PBEsol predicts that CaZn3Cu2 (space group P6/mmm) (remark: doubtful) has an energy of mixing from CaZn5 and CaCu5 in the P6/mmm structure of -33.77 meV/atom. PBE gives CdSeSnTe(11-20) surface (space group R3m) (slab thickness = 4.3 Å) a mean distance to the nearest neighbour of 2.690 Å, a distance between the film's outermost nuclei of 2.796 Å and a shortest distance between two atoms of 2.613 Å. r2SCAN+SOC predicts that AuPdSn2(11-20) surface (space group P-3m1) (slab thickness = 4.2 Å) has a calculated band gap of 0.00 eV. PBEsol predicts that CoCu (space group P4/mmm) has a volume of 11.0 Å³ per atom. PBE gives a neutral O interstitial defect in silicon (space group I41/amd) (+1% biaxial (001) strain, 32-atom supercell, elemental reference states) (remark: doubtful) a formation energy of -2.35 eV. HSE06 predicts that HgMgSeTe(11-20) surface (space group R3m) (slab thickness = 11.1 Å) has an ionization energy of 5.83 eV. r²SCAN gives Cu2Sb2Sr(110) surface (space group P4/nmm) (slab thickness = 6.8 Å) (remark: doubtful) a density of states within about 0.2 eV of the Fermi level of 0.401 states/eV per atom. PBEsol gives wurtzite magnesium oxide(11-20) surface (space group P63mc) (slab thickness = 5.0 Å) (remark: doubtful: it includes the strain energy of another functional's geometry) a surface energy of 1.49 J/m². Measurements on MgO (Fm-3m) find a surface energy of 1.2 J/m² (298 K).